[PBE] rhombohedral NiCu₃ in #166: mean density of states in a window of roughly ±0.2 eV centred on E_F = 0.513 states/eV per atom, average electron speed at the Fermi level = 5.426 10⁵ m/s
[PBE] cubic TiTaRuCu in #216, -2.4% biaxial strain in the (001) plane, other dimensions held: mean density of states in a window of roughly ±0.2 eV centred on E_F = 0.771 states/eV per atom, average electron speed at the Fermi level = 2.727 10⁵ m/s, elastic strain energy = 24.20 meV per atom, average in-plane normal stress (+ tensile, − compressive) = -10.40 GPa
[GLLB-SC] trigonal W₂Se₃Te in #156, -2% uniaxial strain along [11-20]: theoretical energy band gap = 1.4 eV
[PBEsol] ZnSnN2 in P3m1: cell volume per atom = 13 Å³ per atom
[PBE] SnGeBi₄Te₈, nanosheet: cell length a = 4.387 Å, b-axis length = 7.607 Å, average nearest-neighbor distance ⟨d_NN⟩ = 3.048 Å, vertical height h between the lowest and highest atoms = 11.51 Å
[LDA] cubic indium(I) bromide in #221: E_f = -0.8 eV per atom [observed: InBr (Cmcm): formation enthalpy -175 kJ/mol (298 K)]
[PBEsol] ilmenite sodium bismuthate in #148: E_f = -1.2 eV per atom
[MACE-MPA-0 (machine-learned potential)] trigonal PbZn₅SeTe₅ in #156: E_f = -0.5 eV per atom